Within PBEsol+D3(BJ), a two-dimensional crystal of monoclinic CdPbBr2I2 in C2/m (4-layer-thick film) is found to have a calculated minimum direct band gap of 2.680 eV.
Within HSE06 hybrid DFT, a neutral O vacancy (V_O) (next to 1 Rh and 2 Ta) in monoclinic TaRhO4 in P2/c (48 atoms/cell) is found to have a calculated maximum bandgap in the neighbourhood of the Fermi energy of 1.421 eV and a calculated E_LUMO − E_HOMO of 1.421 eV.
orthorhombic VNbTaGe2 in Pmc21 was studied in MS0 (remark: doubtful: it includes the strain energy of another functional's geometry), where its formation energy from the elements equals -0.39 eV/atom.
The (001) face of orthorhombic CuCaO2 in Cmcm (7.7-Å-thick slab) was studied in r2SCAN meta-GGA, where its specific surface energy equals 1.04 J m⁻².
Within vdW-DF2, a neutral Mn vacancy (V_Mn) in monoclinic Mn2Na3SbO6 in C2/m (48 atoms/cell) is found to have a total magnetic moment per cell of 2.999 Bohr magnetons and a highest spin magnetic moment among all atomic sites of 4.386 Bohr magnetons.
The (11-20) face of rhombohedral Ti2ZrHfN4 in R-3m (4.7-Å-thick slab) was studied in PET-OMat-S (machine-learned potential), where its specific surface energy equals 2.58 J m⁻².
The (100) face of orthorhombic CrMo3C4 in Imm2 (5.7-Å-thick slab) was studied in HLE17, where its work function φ equals 4.73 eV.
tetragonal Ta4N5 in I4/m was studied in HSE06 hybrid DFT (remark: doubtful: it includes the strain energy of another functional's geometry), where its formation energy from the elements equals -1.17 eV/atom.